Simulation summary

When CaLa2Ag5Au (space group Amm2, #38) is calculated with PBEsol, the bulk modulus is 58 GPa.